beta-Si3N4 in P63/m, Fe on Si's site, charge 0, spin 2, about Cs symmetry, nucleus: N with 2 Si at 1.73 to 1.74 Å and 1 Fe at 1.81 Å, 1.81 Å from the atom with the most spin / DD-PBE0 on HSE06 geometries (remark: the ground state is unsure; the sign means little, as η is near 1) / e²Qq/h (¹⁴N): 3.12 MHz